r2SCAN+rVV10 shifted to the HSE06 gap gives BaAl<sub>2</sub>S<sub>4</sub> (No. 125) a n<sub>⊥c</sub> (λ = 589 nm) of 2.10 and a c-axis refractive index at 589 nm of 2.14.

r2SCAN+rVV10 shifted to the HSE06 gap predicts that C<sub>4</sub>H<sub>14</sub>Cl<sub>4</sub>CuN<sub>2</sub> (No. 14) has a refractive index for 589 nm light polarised at an angle of 5° to the a-axis of 1.77, a n (λ = 589 nm, E nearly ⊥ ab) of 1.80 and a refractive index n along [010] at λ = 589 nm of 1.81.

r2SCAN shifted to the HSE06 gap predicts that Ba<sub>2</sub>GdTaO<sub>6</sub> (No. 12) has a refractive index n along [010] at λ = 589 nm of 2.05, an index of refraction at 589 nm approximately perpendicular to the bc-plane of 2.05 and a 589 nm refractive index for polarization 4° off the c-axis of 2.06.

r2SCAN+rVV10 shifted to the HSE06 gap gives KTlPu<sub>2</sub>Br<sub>8</sub> (No. 10) a refractive index for 589 nm light polarised at an angle of 34° to the a-axis of 1.76, a refractive index n along [010] at λ = 589 nm of 1.84 and a 589 nm refractive index for polarization 34° off the c-axis of 1.87.

r2SCAN+rVV10 shifted to the HSE06 gap gives PbSe (No. 139) a n<sub>⊥c</sub> (λ = 589 nm) of 5.25 and a c-axis refractive index at 589 nm of 3.66. Measurements on PbSe (Fm-3m) find a refractive index of 4.7 (at 10600 nm, 298 K). Measurements on PbSe (NaCl-type, Fm-3m) find a refractive index of 4.54 (at 6000 nm).

r2SCAN+U shifted to the HSE06 gap gives SnV<sub>2</sub>(PO<sub>4</sub>)<sub>3</sub> (No. 5) a refractive index for 589 nm light polarised at an angle of 5° to the a-axis of 2.06, a n (λ = 589 nm, E nearly ⊥ ab) of 2.18 and a refractive index n along [010] at λ = 589 nm of 2.27.

r2SCAN+rVV10 shifted to the HSE06 gap gives C<sub>6</sub>H<sub>6</sub>ClNO<sub>2</sub> (No. 11) a refractive index n along [010] at λ = 589 nm of 1.51, a refractive index for 589 nm light polarised at an angle of 22° to the a-axis of 1.84 and a 589 nm refractive index for polarization 12° off the c-axis of 1.92.

r2SCAN+rVV10 shifted to the HSE06 gap gives Cs<sub>3</sub>K<sub>2</sub>CuP<sub>2</sub> (No. 166) a n<sub>⊥c</sub> (λ = 589 nm) of 2.81 and a c-axis refractive index at 589 nm of 3.30.

r2SCAN+rVV10 shifted to the HSE06 gap predicts that PaCl<sub>4</sub> (No. 141) has a n<sub>⊥c</sub> (λ = 589 nm) of 1.95 and a c-axis refractive index at 589 nm of 1.89.

r2SCAN+U shifted to the HSE06 gap gives CaV2O4 (P21/m) a refractive index n along [010] at λ = 589 nm of 2.00, a 589 nm refractive index for polarization 36° off the c-axis of 2.13 and a refractive index for 589 nm light polarised at an angle of 37° to the a-axis of 2.45.

r2SCAN+rVV10 shifted to the HSE06 gap gives KTaCl6 (C2/c) a n (λ = 589 nm, E nearly ⊥ ab) of 2.03, a refractive index n along [010] at λ = 589 nm of 2.03 and a refractive index for 589 nm light polarised at an angle of 6° to the a-axis of 2.05.

r2SCAN+U shifted to the HSE06 gap predicts that BaSrCrAmO<sub>6</sub> (No. 15) has a refractive index n along [010] at λ = 589 nm of 2.43, a n (λ = 589 nm, E nearly ⊥ ab) of 3.82 and a refractive index for 589 nm light polarised at an angle of 9° to the a-axis of 3.92.